## Ca3Ag4Si2 (C2/m)
r2SCAN results
average QTAIM atomic volume of Ca: 14.3 Å3
average QTAIM atomic volume of Ag: 26.9 Å3
average QTAIM atomic volume of Si: 26.3 Å3

## Y2IrAgAl4 (Amm2)
r2SCAN results
average QTAIM atomic volume of Y: 16.0 Å3
average QTAIM atomic volume of Ir: 37.6 Å3
average QTAIM atomic volume of Ag: 29.8 Å3
average QTAIM atomic volume of Al: 13.7 Å3

## CsLa(SO4)2 (P21/c)
r2SCAN results
average QTAIM atomic volume of Cs: 35.3 Å3
average QTAIM atomic volume of La: 18.0 Å3
average QTAIM atomic volume of S: 3.4 Å3
average QTAIM atomic volume of O: 15.8 Å3

## AgAuIn4 (P4/mmm)
r2SCAN results
average QTAIM atomic volume of Ag: 22.7 Å3
average QTAIM atomic volume of Au: 26.4 Å3
average QTAIM atomic volume of In: 23.5 Å3

## K2ZrF6 (Cmcm)
r2SCAN results
average QTAIM atomic volume of K: 18.2 Å3
average QTAIM atomic volume of Zr: 9.3 Å3
average QTAIM atomic volume of F: 14.0 Å3

## ZrPdCu (I4mm)
r2SCAN results
average QTAIM atomic volume of Zr: 13.4 Å3
average QTAIM atomic volume of Pd: 20.0 Å3
average QTAIM atomic volume of Cu: 15.5 Å3

## Y3RuSi2 (Pnma)
r2SCAN results
average QTAIM atomic volume of Y: 17.1 Å3
average QTAIM atomic volume of Ru: 25.2 Å3
average QTAIM atomic volume of Si: 29.4 Å3

## CaCuO2 (P21/m)
r²SCAN+U results
average QTAIM atomic volume of Ca: 11.1 Å3
average QTAIM atomic volume of Cu: 11.3 Å3
average QTAIM atomic volume of O: 13.4 Å3

## CuInZrS3 (P21/m)
r2SCAN results
average QTAIM atomic volume of Cu: 12.2 Å3
average QTAIM atomic volume of In: 28.0 Å3
average QTAIM atomic volume of Zr: 12.4 Å3
average QTAIM atomic volume of S: 26.5 Å3

## Rb4BaPu3O12 (R-3)
r²SCAN+U results
average QTAIM atomic volume of Rb: 23.9 Å3
average QTAIM atomic volume of Ba: 22.5 Å3
average QTAIM atomic volume of Pu: 14.2 Å3
average QTAIM atomic volume of O: 15.4 Å3

## Cu3ZnSi (R-3m)
r2SCAN results
average QTAIM atomic volume of Cu: 12.3 Å3
average QTAIM atomic volume of Zn: 13.8 Å3
average QTAIM atomic volume of Si: 15.7 Å3

## Cs2PbZnCl6 (Fm-3m)
r²SCAN+rVV10 results
average QTAIM atomic volume of Cs: 37.9 Å3
average QTAIM atomic volume of Pb: 22.6 Å3
average QTAIM atomic volume of Zn: 10.2 Å3
average QTAIM atomic volume of Cl: 30.8 Å3

## LaAuBi2 (P4/nmm)
r²SCAN+rVV10 results
average QTAIM atomic volume of La: 22.8 Å3
average QTAIM atomic volume of Au: 23.8 Å3
average QTAIM atomic volume of Bi: 32.0 Å3

## La2Ir12P7 (P-6)
r2SCAN results
average QTAIM atomic volume of La: 17.6 Å3
average QTAIM atomic volume of Ir: 16.7 Å3
average QTAIM atomic volume of P: 12.2 Å3

## Nb4O5 (P42/nmc)
r2SCAN results
average QTAIM atomic volume of Nb: 13.1 Å3
average QTAIM atomic volume of O: 10.9 Å3

## Hf3Ni4Bi2Sb2 (I-42m)
r2SCAN results
average QTAIM atomic volume of Hf: 14.8 Å3
average QTAIM atomic volume of Ni: 16.6 Å3
average QTAIM atomic volume of Bi: 30.4 Å3
average QTAIM atomic volume of Sb: 26.7 Å3